reduced-density amorphous InGaZnO4 (ρ = 4.75 g cm⁻³), O atom (neighbours Ga at 1.80 Å (which has 4 O), Zn at 1.91 Å (4 O), In at 2.10 Å (5 O)), melt-quench model no. 2, without defects, 1 eV smearing, energy calibration from the experimental ZnO peak position / r2SCAN with half a core hole (remark: such values missed their lab check; a learned potential made the glass) / photon energy at which the O K-edge absorption cross section first reaches 0.25 Mb: 531.97 eV / centroid energy of the O K-edge absorption spectrum between 528 and 548 eV: 539.05 eV / E_peak (O K-edge XAS, peak 1 of 2): 536.0 eV / O K-edge absorption peak energy (2nd of 2 peaks): 544.9 eV